Relaxed structures from a DFT study of these cases:
- a 2-atom Sb cluster on Co(0001)
- a single Sb adatom on Co(0001)
- a 3-atom Sb cluster on Co(0001)
- a 4-atom Sb cluster on Co(0001)

They can include metastable forms and reference structures, such as a clean host or a free molecule. Learned potentials proposed many of the starting structures, and made any amorphous part.

A slab (Co64Sb, net moment 111.1 μB), relaxed in RPBE with the first 32 atoms held:
65
Lattice="10.0624 0 0 5.0312 8.7143 0 0 0 25.014" pbc="T T F"
Co 0 0 2.042
Co 2.516 0 2.042
Co 5.031 0 2.042
Co 7.547 0 2.042
Co 1.258 2.179 2.042
Co 3.773 2.179 2.042
Co 6.289 2.179 2.042
Co 8.804 2.179 2.042
Co 2.516 4.357 2.042
Co 5.031 4.357 2.042
Co 7.547 4.357 2.042
Co 10.062 4.357 2.042
Co 3.773 6.536 2.042
Co 6.289 6.536 2.042
Co 8.804 6.536 2.042
Co 11.32 6.536 2.042
Co 2.516 1.452 4.087
Co 5.031 1.452 4.087
Co 7.547 1.452 4.087
Co 10.062 1.452 4.087
Co 3.773 3.631 4.087
Co 6.289 3.631 4.087
Co 8.804 3.631 4.087
Co 11.32 3.631 4.087
Co 5.031 5.81 4.087
Co 7.547 5.81 4.087
Co 10.062 5.81 4.087
Co 12.578 5.81 4.087
Co 6.289 7.988 4.087
Co 8.804 7.988 4.087
Co 11.32 7.988 4.087
Co 13.836 7.988 4.087
Co 0.002 0.001 6.174
Co 2.516 0 6.175
Co 5.03 0.001 6.175
Co 1.258 2.177 6.174
Co 3.774 2.177 6.175
Co 6.294 2.182 6.182
Co 8.801 2.182 6.182
Co 2.516 4.356 6.173
Co 5.027 4.36 6.162
Co 7.547 4.353 6.182
Co 10.068 4.36 6.162
Co 3.775 6.537 6.173
Co 6.291 6.537 6.174
Co 8.803 6.537 6.175
Co 11.319 6.537 6.173
Co 12.578 8.709 6.162
Co 2.516 1.453 8.132
Co 3.774 3.632 8.133
Co 11.32 3.632 8.133
Co 5.031 5.809 8.133
Co 10.063 5.809 8.133
Co 12.578 5.81 8.134
Co 6.289 7.988 8.132
Co 8.805 7.988 8.132
Co 11.322 7.988 8.133
Co 13.835 7.988 8.133
Co 7.548 1.415 8.157
Co 5.038 1.456 8.159
Co 10.057 1.456 8.159
Co 8.836 3.649 8.158
Co 6.257 3.651 8.157
Co 7.547 5.803 8.159
Sb 7.543 2.903 10.227

A slab (Co64Sb, net moment 110.8 μB), relaxed in RPBE with the first 32 atoms held:
65
Lattice="10.0624 0 0 5.0312 8.7143 0 0 0 25.014" pbc="T T F"
Co 0 0 2.042
Co 2.516 0 2.042
Co 5.031 0 2.042
Co 7.547 0 2.042
Co 1.258 2.179 2.042
Co 3.773 2.179 2.042
Co 6.289 2.179 2.042
Co 8.804 2.179 2.042
Co 2.516 4.357 2.042
Co 5.031 4.357 2.042
Co 7.547 4.357 2.042
Co 10.062 4.357 2.042
Co 3.773 6.536 2.042
Co 6.289 6.536 2.042
Co 8.804 6.536 2.042
Co 11.32 6.536 2.042
Co 2.516 1.452 4.087
Co 5.031 1.452 4.087
Co 7.547 1.452 4.087
Co 10.062 1.452 4.087
Co 3.773 3.631 4.087
Co 6.289 3.631 4.087
Co 8.804 3.631 4.087
Co 11.32 3.631 4.087
Co 5.031 5.81 4.087
Co 7.547 5.81 4.087
Co 10.062 5.81 4.087
Co 12.578 5.81 4.087
Co 6.289 7.988 4.087
Co 8.804 7.988 4.087
Co 11.32 7.988 4.087
Co 13.836 7.988 4.087
Co 0.001 -0.001 6.186
Co 2.515 0 6.175
Co 7.549 0 6.174
Co 3.772 2.18 6.175
Co 6.292 2.181 6.175
Co 8.813 2.174 6.167
Co 11.314 2.174 6.167
Co 5.032 4.359 6.174
Co 7.547 4.366 6.167
Co 10.063 4.358 6.195
Co 12.579 4.366 6.166
Co 3.775 6.537 6.185
Co 6.289 6.537 6.186
Co 8.797 6.533 6.167
Co 11.329 6.532 6.166
Co 10.063 8.712 6.175
Co 2.518 1.451 8.135
Co 5.032 1.453 8.134
Co 7.545 1.45 8.134
Co 3.777 3.631 8.134
Co 6.286 3.631 8.135
Co 5.032 5.806 8.14
Co 6.292 7.99 8.14
Co 8.804 7.992 8.135
Co 11.322 7.991 8.134
Co 13.833 7.99 8.14
Co 10.063 1.463 8.155
Co 8.751 3.6 8.151
Co 11.375 3.6 8.151
Co 7.556 5.805 8.156
Co 12.569 5.804 8.155
Co 10.063 5.872 8.151
Sb 10.062 4.357 10.199

A slab (Co64Sb, net moment 115.6 μB), relaxed in r2SCAN+rVV10 with the first 32 atoms held:
65
Lattice="9.8556 0 0 4.9278 8.5352 0 0 0 24.5" pbc="T T F"
Co 0 0 2
Co 2.464 0 2
Co 4.928 0 2
Co 7.392 0 2
Co 1.232 2.134 2
Co 3.695 2.134 2
Co 6.16 2.134 2
Co 8.623 2.134 2
Co 2.464 4.268 2
Co 4.928 4.268 2
Co 7.392 4.268 2
Co 9.855 4.268 2
Co 3.695 6.402 2
Co 6.16 6.402 2
Co 8.623 6.402 2
Co 11.087 6.402 2
Co 2.464 1.422 4.003
Co 4.928 1.422 4.003
Co 7.392 1.422 4.003
Co 9.855 1.422 4.003
Co 3.695 3.556 4.003
Co 6.16 3.556 4.003
Co 8.623 3.556 4.003
Co 11.087 3.556 4.003
Co 4.928 5.691 4.003
Co 7.392 5.691 4.003
Co 9.855 5.691 4.003
Co 12.32 5.691 4.003
Co 6.16 7.824 4.003
Co 8.623 7.824 4.003
Co 11.087 7.824 4.003
Co 13.552 7.824 4.003
Co 0 0.001 6.079
Co 1.227 2.127 6.058
Co 3.693 2.136 6.064
Co 6.163 2.136 6.064
Co 8.629 2.127 6.058
Co 2.468 4.276 6.058
Co 4.928 4.271 6.066
Co 7.388 4.276 6.058
Co 9.856 4.268 6.077
Co 3.696 6.401 6.08
Co 6.16 6.401 6.079
Co 8.616 6.401 6.059
Co 11.096 6.401 6.058
Co 7.389 8.534 6.066
Co 9.856 8.532 6.064
Co 12.323 8.534 6.066
Co 2.465 1.421 7.987
Co 4.928 1.423 7.984
Co 7.391 1.421 7.987
Co 9.856 1.438 8.009
Co 8.58 3.531 8
Co 11.132 3.531 8.001
Co 3.697 3.557 7.987
Co 6.159 3.557 7.987
Co 4.928 5.686 7.996
Co 7.405 5.683 8.01
Co 9.856 5.741 8.001
Co 12.306 5.683 8.009
Co 6.164 7.826 7.996
Co 8.623 7.825 7.988
Co 11.089 7.825 7.987
Co 13.548 7.826 7.996
Sb 9.855 4.268 10.043

A slab (Co64Sb2, net moment 110.2 μB), relaxed in RPBE with the first 32 atoms held:
66
Lattice="10.0624 0 0 5.0312 8.7143 0 0 0 25.014" pbc="T T F"
Co 0 0 2.042
Co 2.516 0 2.042
Co 5.031 0 2.042
Co 7.547 0 2.042
Co 1.258 2.179 2.042
Co 3.773 2.179 2.042
Co 6.289 2.179 2.042
Co 8.804 2.179 2.042
Co 2.516 4.357 2.042
Co 5.031 4.357 2.042
Co 7.547 4.357 2.042
Co 10.062 4.357 2.042
Co 3.773 6.536 2.042
Co 6.289 6.536 2.042
Co 8.804 6.536 2.042
Co 11.32 6.536 2.042
Co 2.516 1.452 4.087
Co 5.031 1.452 4.087
Co 7.547 1.452 4.087
Co 10.062 1.452 4.087
Co 3.773 3.631 4.087
Co 6.289 3.631 4.087
Co 8.804 3.631 4.087
Co 11.32 3.631 4.087
Co 5.031 5.81 4.087
Co 7.547 5.81 4.087
Co 10.062 5.81 4.087
Co 12.578 5.81 4.087
Co 6.289 7.988 4.087
Co 8.804 7.988 4.087
Co 11.32 7.988 4.087
Co 13.836 7.988 4.087
Co 0.003 0.001 6.18
Co 5.031 0 6.173
Co 1.261 2.178 6.172
Co 3.765 2.184 6.183
Co 6.29 2.18 6.173
Co 8.808 2.172 6.162
Co 2.518 4.356 6.172
Co 5.036 4.359 6.162
Co 7.549 4.361 6.165
Co 10.056 4.362 6.187
Co 3.775 6.534 6.18
Co 6.291 6.535 6.179
Co 8.803 6.533 6.166
Co 11.329 6.537 6.162
Co 7.549 8.711 6.162
Co 12.581 8.713 6.172
Co 5.026 1.456 8.148
Co 7.544 1.45 8.128
Co 6.289 3.631 8.131
Co 11.333 3.624 8.143
Co 5.037 5.804 8.133
Co 7.56 5.802 8.144
Co 6.296 7.986 8.133
Co 8.805 7.989 8.131
Co 11.321 7.992 8.128
Co 13.836 7.989 8.132
Co 2.507 1.41 8.152
Co 10.058 1.451 8.156
Co 8.761 3.593 8.153
Co 3.806 3.659 8.152
Co 12.577 5.815 8.157
Co 10.074 5.867 8.153
Sb 2.617 2.846 10.271
Sb 9.955 4.419 10.257

A slab (Co64Sb2, net moment 110.4 μB), relaxed in RPBE with the first 32 atoms held:
66
Lattice="10.0624 0 0 5.0312 8.7143 0 0 0 25.014" pbc="T T F"
Co 0 0 2.042
Co 2.516 0 2.042
Co 5.031 0 2.042
Co 7.547 0 2.042
Co 1.258 2.179 2.042
Co 3.773 2.179 2.042
Co 6.289 2.179 2.042
Co 8.804 2.179 2.042
Co 2.516 4.357 2.042
Co 5.031 4.357 2.042
Co 7.547 4.357 2.042
Co 10.062 4.357 2.042
Co 3.773 6.536 2.042
Co 6.289 6.536 2.042
Co 8.804 6.536 2.042
Co 11.32 6.536 2.042
Co 2.516 1.452 4.087
Co 5.031 1.452 4.087
Co 7.547 1.452 4.087
Co 10.062 1.452 4.087
Co 3.773 3.631 4.087
Co 6.289 3.631 4.087
Co 8.804 3.631 4.087
Co 11.32 3.631 4.087
Co 5.031 5.81 4.087
Co 7.547 5.81 4.087
Co 10.062 5.81 4.087
Co 12.578 5.81 4.087
Co 6.289 7.988 4.087
Co 8.804 7.988 4.087
Co 11.32 7.988 4.087
Co 13.836 7.988 4.087
Co 2.515 0.002 6.18
Co 5.033 0.002 6.18
Co 3.774 2.175 6.182
Co 6.295 2.181 6.182
Co 8.805 2.189 6.191
Co 11.316 2.181 6.182
Co 10.057 4.35 6.182
Co 2.52 4.356 6.156
Co 5.028 4.356 6.156
Co 7.552 4.35 6.181
Co 3.774 6.534 6.166
Co 6.294 6.532 6.172
Co 8.805 6.539 6.177
Co 11.316 6.532 6.172
Co 5.033 8.708 6.153
Co 12.578 8.708 6.153
Co 3.774 3.633 8.127
Co 6.256 3.669 8.134
Co 11.353 3.668 8.135
Co 5.03 5.81 8.126
Co 7.548 5.811 8.15
Co 10.061 5.81 8.15
Co 12.579 5.81 8.126
Co 6.29 7.981 8.131
Co 8.805 7.992 8.131
Co 11.32 7.981 8.131
Co 13.836 7.985 8.121
Co 7.554 1.395 8.162
Co 10.057 1.395 8.162
Co 2.51 1.455 8.164
Co 5.038 1.455 8.165
Co 8.805 3.634 8.205
Sb 7.272 2.798 10.29
Sb 10.332 2.799 10.29

A slab (Co64Sb2, net moment 115.2 μB), relaxed in r2SCAN+rVV10 with the first 32 atoms held:
66
Lattice="9.8556 0 0 4.9278 8.5352 0 0 0 24.5" pbc="T T F"
Co 0 0 2
Co 2.464 0 2
Co 4.928 0 2
Co 7.392 0 2
Co 1.232 2.134 2
Co 3.695 2.134 2
Co 6.16 2.134 2
Co 8.623 2.134 2
Co 2.464 4.268 2
Co 4.928 4.268 2
Co 7.392 4.268 2
Co 9.855 4.268 2
Co 3.695 6.402 2
Co 6.16 6.402 2
Co 8.623 6.402 2
Co 11.087 6.402 2
Co 2.464 1.422 4.003
Co 4.928 1.422 4.003
Co 7.392 1.422 4.003
Co 9.855 1.422 4.003
Co 3.695 3.556 4.003
Co 6.16 3.556 4.003
Co 8.623 3.556 4.003
Co 11.087 3.556 4.003
Co 4.928 5.691 4.003
Co 7.392 5.691 4.003
Co 9.855 5.691 4.003
Co 12.32 5.691 4.003
Co 6.16 7.824 4.003
Co 8.623 7.824 4.003
Co 11.087 7.824 4.003
Co 13.552 7.824 4.003
Co 0.003 0.002 6.077
Co 4.93 -0.001 6.065
Co 1.236 2.131 6.068
Co 3.69 2.138 6.077
Co 6.162 2.132 6.065
Co 8.628 2.124 6.061
Co 2.468 4.266 6.068
Co 4.934 4.269 6.062
Co 7.395 4.27 6.061
Co 9.852 4.27 6.083
Co 3.696 6.399 6.077
Co 6.164 6.399 6.077
Co 8.624 6.398 6.061
Co 11.098 6.403 6.061
Co 7.394 8.53 6.062
Co 12.324 8.533 6.065
Co 2.454 1.386 8.02
Co 4.92 1.428 8.005
Co 7.389 1.423 7.984
Co 9.85 1.426 8.015
Co 8.584 3.523 8.011
Co 11.1 3.55 8.009
Co 3.723 3.583 8.02
Co 6.157 3.557 7.986
Co 4.934 5.684 7.994
Co 7.407 5.682 8.004
Co 9.865 5.741 8.011
Co 12.315 5.694 8.016
Co 6.169 7.822 7.994
Co 8.622 7.827 7.987
Co 11.086 7.827 7.985
Co 13.553 7.823 7.989
Sb 2.554 2.793 10.127
Sb 9.743 4.333 10.109

A slab (Co64Sb3, net moment 109.9 μB), relaxed in RPBE with the first 32 atoms held:
67
Lattice="10.0624 0 0 5.0312 8.7143 0 0 0 25.014" pbc="T T F"
Co 0 0 2.042
Co 2.516 0 2.042
Co 5.031 0 2.042
Co 7.547 0 2.042
Co 1.258 2.179 2.042
Co 3.773 2.179 2.042
Co 6.289 2.179 2.042
Co 8.804 2.179 2.042
Co 2.516 4.357 2.042
Co 5.031 4.357 2.042
Co 7.547 4.357 2.042
Co 10.062 4.357 2.042
Co 3.773 6.536 2.042
Co 6.289 6.536 2.042
Co 8.804 6.536 2.042
Co 11.32 6.536 2.042
Co 2.516 1.452 4.087
Co 5.031 1.452 4.087
Co 7.547 1.452 4.087
Co 10.062 1.452 4.087
Co 3.773 3.631 4.087
Co 6.289 3.631 4.087
Co 8.804 3.631 4.087
Co 11.32 3.631 4.087
Co 5.031 5.81 4.087
Co 7.547 5.81 4.087
Co 10.062 5.81 4.087
Co 12.578 5.81 4.087
Co 6.289 7.988 4.087
Co 8.804 7.988 4.087
Co 11.32 7.988 4.087
Co 13.836 7.988 4.087
Co 11.318 2.18 6.15
Co 2.511 0.002 6.175
Co 5.033 0 6.178
Co 7.547 0.004 6.171
Co 10.057 0.004 6.178
Co 3.77 2.182 6.175
Co 6.283 2.183 6.155
Co 8.806 2.173 6.186
Co 5.029 4.354 6.161
Co 7.546 4.359 6.171
Co 10.069 4.361 6.185
Co 12.573 4.361 6.178
Co 3.78 6.532 6.184
Co 6.291 6.541 6.162
Co 8.799 6.54 6.155
Co 11.318 6.535 6.171
Co 2.511 1.456 8.127
Co 5.029 1.459 8.126
Co 7.5 1.468 8.14
Co 6.293 3.63 8.124
Co 5.083 5.781 8.145
Co 7.551 5.809 8.124
Co 10.027 5.844 8.14
Co 8.799 7.989 8.127
Co 10.096 1.463 8.163
Co 3.778 3.633 8.15
Co 8.809 3.63 8.168
Co 11.329 3.597 8.162
Co 12.568 5.808 8.16
Co 6.29 7.985 8.152
Co 11.313 7.994 8.169
Co 13.833 7.999 8.159
Sb 8.742 0.872 10.275
Sb 11.161 5.062 10.275
Sb 3.919 6.452 10.327

A slab (Co64Sb3, net moment 110.1 μB), relaxed in RPBE with the first 32 atoms held:
67
Lattice="10.0624 0 0 5.0312 8.7143 0 0 0 25.014" pbc="T T F"
Co 0 0 2.042
Co 2.516 0 2.042
Co 5.031 0 2.042
Co 7.547 0 2.042
Co 1.258 2.179 2.042
Co 3.773 2.179 2.042
Co 6.289 2.179 2.042
Co 8.804 2.179 2.042
Co 2.516 4.357 2.042
Co 5.031 4.357 2.042
Co 7.547 4.357 2.042
Co 10.062 4.357 2.042
Co 3.773 6.536 2.042
Co 6.289 6.536 2.042
Co 8.804 6.536 2.042
Co 11.32 6.536 2.042
Co 2.516 1.452 4.087
Co 5.031 1.452 4.087
Co 7.547 1.452 4.087
Co 10.062 1.452 4.087
Co 3.773 3.631 4.087
Co 6.289 3.631 4.087
Co 8.804 3.631 4.087
Co 11.32 3.631 4.087
Co 5.031 5.81 4.087
Co 7.547 5.81 4.087
Co 10.062 5.81 4.087
Co 12.578 5.81 4.087
Co 6.289 7.988 4.087
Co 8.804 7.988 4.087
Co 11.32 7.988 4.087
Co 13.836 7.988 4.087
Co 7.548 0.001 6.147
Co 10.061 0.001 6.147
Co 8.805 2.177 6.147
Co 1.261 2.18 6.17
Co 3.773 2.178 6.174
Co 6.287 2.181 6.17
Co 2.516 4.358 6.174
Co 5.032 4.358 6.174
Co 7.553 4.367 6.179
Co 10.057 4.367 6.178
Co 3.774 6.533 6.171
Co 6.3 6.536 6.178
Co 8.805 6.536 6.228
Co 11.309 6.536 6.179
Co 7.553 8.704 6.179
Co 10.057 8.705 6.178
Co 2.511 1.46 8.144
Co 5.035 1.461 8.143
Co 7.549 1.451 8.115
Co 10.061 1.452 8.115
Co 3.774 3.631 8.124
Co 6.285 3.624 8.144
Co 8.805 3.58 8.112
Co 11.326 3.622 8.143
Co 5.022 5.809 8.143
Co 12.586 5.809 8.144
Co 6.245 8.013 8.112
Co 11.364 8.014 8.112
Co 13.836 7.99 8.115
Co 7.518 5.794 8.216
Co 10.091 5.792 8.216
Co 8.806 8.022 8.216
Sb 8.801 4.752 10.357
Sb 7.262 7.432 10.357
Sb 10.352 7.424 10.357

A slab (Co64Sb3, net moment 115 μB), relaxed in r2SCAN+rVV10 with the first 32 atoms held:
67
Lattice="9.8556 0 0 4.9278 8.5352 0 0 0 24.5" pbc="T T F"
Co 0 0 2
Co 2.464 0 2
Co 4.928 0 2
Co 7.392 0 2
Co 1.232 2.134 2
Co 3.695 2.134 2
Co 6.16 2.134 2
Co 8.623 2.134 2
Co 2.464 4.268 2
Co 4.928 4.268 2
Co 7.392 4.268 2
Co 9.855 4.268 2
Co 3.695 6.402 2
Co 6.16 6.402 2
Co 8.623 6.402 2
Co 11.087 6.402 2
Co 2.464 1.422 4.003
Co 4.928 1.422 4.003
Co 7.392 1.422 4.003
Co 9.855 1.422 4.003
Co 3.695 3.556 4.003
Co 6.16 3.556 4.003
Co 8.623 3.556 4.003
Co 11.087 3.556 4.003
Co 4.928 5.691 4.003
Co 7.392 5.691 4.003
Co 9.855 5.691 4.003
Co 12.32 5.691 4.003
Co 6.16 7.824 4.003
Co 8.623 7.824 4.003
Co 11.087 7.824 4.003
Co 13.552 7.824 4.003
Co 7.393 0.001 6.045
Co 9.854 0.001 6.045
Co 8.624 2.132 6.045
Co 1.236 2.136 6.067
Co 3.696 2.133 6.069
Co 6.156 2.136 6.066
Co 4.929 4.269 6.069
Co 7.394 4.28 6.078
Co 9.854 4.28 6.078
Co 12.318 4.269 6.069
Co 3.696 6.397 6.067
Co 6.171 6.397 6.078
Co 8.624 6.402 6.129
Co 11.076 6.397 6.078
Co 7.401 8.527 6.078
Co 9.847 8.527 6.078
Co 2.459 1.429 8.003
Co 4.934 1.43 8.002
Co 7.397 1.42 7.975
Co 9.851 1.42 7.975
Co 6.157 3.549 8.002
Co 8.624 3.513 7.979
Co 11.091 3.548 8.002
Co 3.696 3.557 7.982
Co 4.919 5.692 8.002
Co 12.328 5.692 8.003
Co 6.122 7.846 7.979
Co 11.125 7.846 7.979
Co 13.552 7.83 7.975
Co 7.372 5.679 8.091
Co 9.875 5.678 8.091
Co 8.624 7.847 8.091
Sb 8.622 4.64 10.208
Sb 7.1 7.284 10.208
Sb 10.15 7.28 10.208

A slab (Co64Sb4, net moment 109.6 μB), relaxed in RPBE with the first 32 atoms held:
68
Lattice="10.0624 0 0 5.0312 8.7143 0 0 0 25.014" pbc="T T F"
Co 0 0 2.042
Co 2.516 0 2.042
Co 5.031 0 2.042
Co 7.547 0 2.042
Co 1.258 2.179 2.042
Co 3.773 2.179 2.042
Co 6.289 2.179 2.042
Co 8.804 2.179 2.042
Co 2.516 4.357 2.042
Co 5.031 4.357 2.042
Co 7.547 4.357 2.042
Co 10.062 4.357 2.042
Co 3.773 6.536 2.042
Co 6.289 6.536 2.042
Co 8.804 6.536 2.042
Co 11.32 6.536 2.042
Co 2.516 1.452 4.087
Co 5.031 1.452 4.087
Co 7.547 1.452 4.087
Co 10.062 1.452 4.087
Co 3.773 3.631 4.087
Co 6.289 3.631 4.087
Co 8.804 3.631 4.087
Co 11.32 3.631 4.087
Co 5.031 5.81 4.087
Co 7.547 5.81 4.087
Co 10.062 5.81 4.087
Co 12.578 5.81 4.087
Co 6.289 7.988 4.087
Co 8.804 7.988 4.087
Co 11.32 7.988 4.087
Co 13.836 7.988 4.087
Co 5.036 0.003 6.156
Co 7.558 0 6.178
Co 3.765 2.174 6.177
Co 6.279 2.178 6.152
Co 8.802 2.17 6.178
Co 11.319 2.18 6.188
Co 5.026 4.349 6.152
Co 2.521 4.36 6.156
Co 7.542 4.355 6.18
Co 10.053 4.354 6.153
Co 3.779 6.545 6.178
Co 6.28 6.538 6.177
Co 8.797 6.529 6.153
Co 11.319 6.535 6.17
Co 7.547 8.713 6.188
Co 15.092 8.713 6.187
Co 5.02 1.444 8.128
Co 7.495 1.473 8.123
Co 3.761 3.625 8.128
Co 6.279 3.625 8.121
Co 8.805 3.637 8.144
Co 11.32 3.696 8.124
Co 5.023 5.755 8.123
Co 7.553 5.806 8.144
Co 10.061 5.809 8.117
Co 12.578 5.813 8.136
Co 8.861 7.955 8.124
Co 11.323 7.987 8.135
Co 2.519 1.454 8.205
Co 10.054 1.47 8.181
Co 6.3 7.971 8.181
Co 13.835 7.987 8.195
Sb 8.568 0.909 10.356
Sb 11.3 2.487 10.357
Sb 5.07 6.967 10.356
Sb 7.803 8.543 10.357

A slab (Co64Sb4, net moment 109.3 μB), relaxed in RPBE with the first 32 atoms held:
68
Lattice="10.0624 0 0 5.0312 8.7143 0 0 0 25.014" pbc="T T F"
Co 0 0 2.042
Co 2.516 0 2.042
Co 5.031 0 2.042
Co 7.547 0 2.042
Co 1.258 2.179 2.042
Co 3.773 2.179 2.042
Co 6.289 2.179 2.042
Co 8.804 2.179 2.042
Co 2.516 4.357 2.042
Co 5.031 4.357 2.042
Co 7.547 4.357 2.042
Co 10.062 4.357 2.042
Co 3.773 6.536 2.042
Co 6.289 6.536 2.042
Co 8.804 6.536 2.042
Co 11.32 6.536 2.042
Co 2.516 1.452 4.087
Co 5.031 1.452 4.087
Co 7.547 1.452 4.087
Co 10.062 1.452 4.087
Co 3.773 3.631 4.087
Co 6.289 3.631 4.087
Co 8.804 3.631 4.087
Co 11.32 3.631 4.087
Co 5.031 5.81 4.087
Co 7.547 5.81 4.087
Co 10.062 5.81 4.087
Co 12.578 5.81 4.087
Co 6.289 7.988 4.087
Co 8.804 7.988 4.087
Co 11.32 7.988 4.087
Co 13.836 7.988 4.087
Co 3.775 2.177 6.144
Co 6.289 6.532 6.148
Co 0.002 0.002 6.173
Co 2.512 0.007 6.188
Co 5.035 0.002 6.179
Co 1.258 2.177 6.184
Co 6.292 2.17 6.181
Co 8.803 2.185 6.183
Co 5.032 4.353 6.17
Co 7.546 4.355 6.156
Co 10.074 4.357 6.159
Co 12.573 4.351 6.165
Co 3.78 6.544 6.162
Co 8.805 6.541 6.159
Co 11.324 6.529 6.183
Co 12.581 8.713 6.171
Co 4.994 1.473 8.143
Co 3.773 3.625 8.121
Co 6.293 3.635 8.142
Co 8.804 3.686 8.145
Co 5.04 5.803 8.12
Co 7.545 5.812 8.113
Co 12.636 5.786 8.136
Co 6.281 7.937 8.136
Co 7.544 1.444 8.169
Co 10.07 1.446 8.158
Co 2.543 1.481 8.163
Co 11.322 3.643 8.162
Co 10.015 5.795 8.155
Co 8.796 7.985 8.164
Co 11.319 7.992 8.152
Co 13.844 7.972 8.163
Sb 1.352 0.588 10.274
Sb 6.139 0.76 10.341
Sb 8.845 2.347 10.338
Sb 11.374 6.364 10.261

A slab (Co64Sb4, net moment 109.9 μB), relaxed in RPBE with the first 32 atoms held:
68
Lattice="10.0624 0 0 5.0312 8.7143 0 0 0 25.014" pbc="T T F"
Co 0 0 2.042
Co 2.516 0 2.042
Co 5.031 0 2.042
Co 7.547 0 2.042
Co 1.258 2.179 2.042
Co 3.773 2.179 2.042
Co 6.289 2.179 2.042
Co 8.804 2.179 2.042
Co 2.516 4.357 2.042
Co 5.031 4.357 2.042
Co 7.547 4.357 2.042
Co 10.062 4.357 2.042
Co 3.773 6.536 2.042
Co 6.289 6.536 2.042
Co 8.804 6.536 2.042
Co 11.32 6.536 2.042
Co 2.516 1.452 4.087
Co 5.031 1.452 4.087
Co 7.547 1.452 4.087
Co 10.062 1.452 4.087
Co 3.773 3.631 4.087
Co 6.289 3.631 4.087
Co 8.804 3.631 4.087
Co 11.32 3.631 4.087
Co 5.031 5.81 4.087
Co 7.547 5.81 4.087
Co 10.062 5.81 4.087
Co 12.578 5.81 4.087
Co 6.289 7.988 4.087
Co 8.804 7.988 4.087
Co 11.32 7.988 4.087
Co 13.836 7.988 4.087
Co 1.274 2.177 6.143
Co 8.79 2.178 6.143
Co 2.525 4.346 6.143
Co 7.538 4.346 6.144
Co 8.811 6.55 6.144
Co 11.316 6.55 6.144
Co 5.032 0.004 6.182
Co 3.777 2.177 6.182
Co 6.286 2.178 6.182
Co 5.032 4.371 6.193
Co 10.063 4.357 6.152
Co 3.792 6.548 6.206
Co 6.271 6.546 6.207
Co 5.032 8.694 6.206
Co 7.536 8.708 6.193
Co 12.59 8.708 6.193
Co 2.511 1.456 8.14
Co 5.032 1.453 8.136
Co 7.552 1.459 8.139
Co 10.062 1.528 8.063
Co 3.768 3.632 8.139
Co 6.295 3.634 8.14
Co 8.808 3.633 8.101
Co 11.319 3.632 8.1
Co 7.612 5.774 8.063
Co 10.064 5.807 8.1
Co 12.516 5.77 8.063
Co 8.807 7.982 8.139
Co 11.321 7.982 8.14
Co 5.028 5.772 8.293
Co 6.323 8.005 8.292
Co 13.805 8.011 8.291
Sb 10.075 0.462 10.332
Sb 6.682 6.293 10.33
Sb 13.426 6.326 10.332
Sb 5.033 7.258 12.56

A slab (Co64Sb4, net moment 114.8 μB), relaxed in r2SCAN+rVV10 with the first 32 atoms held:
68
Lattice="9.8556 0 0 4.9278 8.5352 0 0 0 24.5" pbc="T T F"
Co 0 0 2
Co 2.464 0 2
Co 4.928 0 2
Co 7.392 0 2
Co 1.232 2.134 2
Co 3.695 2.134 2
Co 6.16 2.134 2
Co 8.623 2.134 2
Co 2.464 4.268 2
Co 4.928 4.268 2
Co 7.392 4.268 2
Co 9.855 4.268 2
Co 3.695 6.402 2
Co 6.16 6.402 2
Co 8.623 6.402 2
Co 11.087 6.402 2
Co 2.464 1.422 4.003
Co 4.928 1.422 4.003
Co 7.392 1.422 4.003
Co 9.855 1.422 4.003
Co 3.695 3.556 4.003
Co 6.16 3.556 4.003
Co 8.623 3.556 4.003
Co 11.087 3.556 4.003
Co 4.928 5.691 4.003
Co 7.392 5.691 4.003
Co 9.855 5.691 4.003
Co 12.32 5.691 4.003
Co 6.16 7.824 4.003
Co 8.623 7.824 4.003
Co 11.087 7.824 4.003
Co 13.552 7.824 4.003
Co 4.934 0 6.056
Co 3.684 2.127 6.073
Co 6.149 2.131 6.055
Co 8.624 2.126 6.078
Co 11.084 2.133 6.091
Co 2.467 4.273 6.056
Co 4.92 4.26 6.055
Co 7.39 4.267 6.081
Co 9.846 4.264 6.051
Co 6.153 6.406 6.078
Co 8.615 6.395 6.052
Co 11.087 6.401 6.069
Co 13.556 6.412 6.082
Co 7.39 8.533 6.091
Co 12.331 8.534 6.082
Co 14.782 8.534 6.094
Co 4.915 1.416 7.988
Co 7.344 1.443 7.998
Co 3.683 3.549 7.989
Co 6.146 3.549 7.986
Co 8.623 3.562 8.009
Co 11.087 3.61 7.991
Co 4.922 5.638 7.999
Co 7.396 5.687 8.009
Co 9.853 5.689 7.976
Co 12.321 5.69 7.999
Co 8.67 7.797 7.992
Co 11.088 7.826 7.998
Co 2.462 1.422 8.065
Co 9.845 1.432 8.053
Co 6.162 7.81 8.053
Co 13.558 7.828 8.081
Sb 8.372 0.887 10.221
Sb 11.061 2.436 10.221
Sb 4.954 6.807 10.221
Sb 7.639 8.364 10.221
